Simulation summary

Within PBEsol, the (11-20) surface plane of Ga2Al2BAs5 in R3m, No. 160 (5.8 Å film) is found to have an E_surf of 0.63 J m⁻².
Zr4AgZn in P4/mmm, No. 123 was studied in r2SCAN+D3(BJ)-ATM+SOC, where its DOS within ~0.4 eV of E_F equals 0.716 states/eV per atom.
Within r2SCAN, the (100) surface plane of Au5Ag4 in I4/mmm, No. 139 (13.0 Å film) is found to have an E_surf of 1.12 J m⁻².
Within r2SCAN, a slab model of the (11-20) surface of BaGeAs (about 9 Å thick) is found to have a workfunction of 3.09 eV.